Calculated properties

| crystal | symmetry | case | theory | remark | result | experimental value |
|---|---|---|---|---|---|---|
| orthorhombic SrPbHf2O6 | Imm2 | - | OFR2 | - | energy at which optical absorption first reaches 10 per micrometre 4.093 eV; reflectivity R(λ = 589 nm) 17.25 %; refractive index n (λ = 589 nm) 2.421; imaginary refractive index (589 nm) 0.000; refractive index n (λ = 193 nm) 2.281; imaginary refractive index (193 nm) 1.883 | - |
| rhombohedral Bi2PS | R-3m | - | r²SCAN | - | mean Fermi speed 8.666 10⁵ m/s | - |
| orthorhombic AuCuS | Cmcm | - | PBEsol | - | lattice parameter along the a axis 3.880 Å; unit-cell edge length b 6.981 Å; c 7.928 Å; density ρ 9.050 g cm⁻³; mean nearest-neighbour (NN) spacing 2.292 Å | - |
| rhombohedral HfTiNi2Si2 | R3m | (0001) plane strained biaxially by -1.5% | SCAN | - | theoretical bandgap energy 0.85 eV | - |
| RbHSe | P21/m | - | r²SCAN | - | CBM effective mass 0.36 m0 | - |
| C6H3I3 | C2/c | - | rVV10 | - | CBM effective mass 0.75 m0 | - |
| tetragonal Hf2CoIn | P4/mmm | spins antiparallel between neighbouring (100) planes | HISS | doubtful: it includes the strain energy of another functional's geometry | E − E(FM start) 47.44 meV per Co atom | - |
| Mn2MoN | R3m | -1% biaxial strain in the (11-20) plane | CHGNet 0.3.0 (machine-learned potential) | - | E_strain 1.664 meV atom⁻¹; average of the two in-plane principal stresses (tension taken as positive) -2.154 GPa | - |
| orthorhombic MoW3NiSi7 | Pmm2 | - | PBEsol+DMFT | - | largest persistent d-electron local moment in the paramagnet 0.110 Bohr magnetons; maximum equal-time d-shell moment 1.739 Bohr magnetons; quasiparticle mass enhancement 1/Z 1.023 | - |
| trigonal CaLaPd2As2 | P-3m1 | (0001) plane strained biaxially by -2.25% | WC | - | theoretical bandgap energy 0.00 eV | - |
| monoclinic MnFeCo2Ni6 | P21/m | - | HSE06 | - | net magnetic moment μ 1.52 μB/atom | - |
| Nb3CrC3 | R3m | +1.5% biaxial strain in the (0001) plane | WC | - | D(E) averaged from about 0.2 eV below to about 0.2 eV above E_F 0.378 states/eV per atom | - |
| orthorhombic Na2NiS2 | Ibam | - | r²SCAN | not the ground state; doubtful | cell volume per atom 19.6 Å3/atom | - |
| tetragonal Ga2S2Te | I41md | (110) plane strained biaxially by -1% | EV93 | doubtful | directional harmonic mean hole mass ⟨1/m_h*⟩⁻¹ 1.772 m0 | - |
| tetragonal Sc4BiS3 | I4/mmm | ε_[110] = +2%, uniaxial | PET-OMAD-S (machine-learned potential) | - | E_strain 2.337 meV atom⁻¹; uniaxial stress σ (positive in tension) 1.895 GPa | - |
| monoclinic YScO4 | Cm | (001) plane strained biaxially by -1% | HSE06 | - | lattice parameter along the a axis 6.625 Å; unit-cell edge length b 3.508 Å; c 6.009 Å; density ρ 4.732 g cm⁻³; mean nearest-neighbour (NN) spacing 1.914 Å; minimum first-shell distance around O 1.443 Å | - |
| tetragonal In2MoO6 | I-42m | - | MACE-MPA-0 (machine-learned potential) | - | Voigt–Reuss–Hill shear modulus 42.21 GPa; VRH-averaged elastic modulus E 113.7 GPa; single-crystal elastic constant C11 160.5 GPa; single-crystal elastic constant C12 114.1 GPa; single-crystal elastic constant C13 91.93 GPa; single-crystal elastic constant C33 194.0 GPa | - |
| rhombohedral Sn7S6Te | R-3m | - | PBEsol | - | cell volume per atom 24.6 Å3/atom | - |
| rhombohedral InGa6P3As4 | R3m | (0001) plane strained biaxially by +3% | PBEsol | - | CBM effective mass 0.05 m0 | - |
| rhombohedral Nb2V3Fe | R-3m | (0001) plane strained biaxially by -0.8% | PBEsol | - | cell volume per atom 14.1 Å3/atom | - |
| orthorhombic Na2H11PO8 | Pmn21 | ε_[100] = -1.5%, uniaxial | rVV10 | without LO-TO splitting | highest-frequency Γ mode without LO–TO splitting 3445 cm-1 | - |
| hexagonal molybdenum diselenide | P-6m2 | external pressure of 1 GPa | revTPSS | - | energy at which optical absorption first reaches 10 per micrometre 1.794 eV; reflectivity R(λ = 589 nm) 43.46 %; refractive index n (λ = 589 nm) 4.729; imaginary refractive index (589 nm) 0.798; refractive index n (λ = 193 nm) 1.352; imaginary refractive index (193 nm) 2.386 | MoSe2 (2H, P63/mmc) at ambient pressure: refractive index = 4.83 (at 750 nm, Kramers-Kronig reflectivity) |
| orthorhombic NdNi2Al5 | Immm | - | PBEsol | - | cell volume per atom 16.5 Å3/atom | - |
| Ag2PdSn | P3m1 | - | r²SCAN | doubtful | mean Fermi speed 8.300 10⁵ m/s | - |
| trigonal CsRbCdFeH6 | P3m1 | - | PBEsol | doubtful | directional harmonic mean hole mass ⟨1/m_h*⟩⁻¹ 6.575 m0 | - |
| La2CdPtO6 | R-3 | -1.2% uniaxial strain along [1-100] | HSE06 | - | cell volume per atom 13.7 Å3/atom | - |
| orthorhombic Ni6AgAl2 | Fmmm | fixed Pd6AgAl2 cell | PBEsol+DMFT | - | largest persistent d-electron local moment in the paramagnet 0.353 Bohr magnetons; maximum equal-time d-shell moment 1.029 Bohr magnetons; quasiparticle mass enhancement 1/Z 2.200 | - |
| hexagonal rhenium ditelluride | P-6m2 | - | PBEsol | doubtful: it includes the strain energy of another functional's geometry | ΔH_f 0.20 eV/atom | - |
| cubic perovskite TlNiF3 | Pm-3m | -1% biaxial strain in the (110) plane | r2SCAN+rVV10 | - | net magnetic moment μ 0.00 μB/atom | unstrained TlNiF3 (6H, P63/mmc): saturation moment per atom = 0.084 μB (77 K) |
| orthorhombic La2Rh2PdSn3 | Amm2 | (001) plane strained biaxially by -1% | PBEsol | - | cell volume per atom 22.6 Å3/atom | - |
| orthorhombic In3Se | Imm2 | - | r²SCAN | - | D(E) averaged from about 0.2 eV below to about 0.2 eV above E_F 0.312 states/eV per atom; mean Fermi speed 9.212 10⁵ m/s | - |
| orthorhombic Au4AgGa | Cmmm | fixed Au4CuGa cell | HSE12 | doubtful: it relaxed to a cell whose proportions differ from the given one's by over 8% | D(E) averaged from about 0.2 eV below to about 0.2 eV above E_F 0.217 states/eV per atom | - |